DFT results

InGaZnO₄ in the amorphous state, O atom (bonded to 1 In, 1 Ga and 1 Zn at 1.79 to 2.14 Å), defect-free, quenched sample 5 by LAK on r²SCAN geometries (remark: such values missed their lab check; a learned potential made the glass) → NQCC C_Q for ¹⁷O 5.06 MHz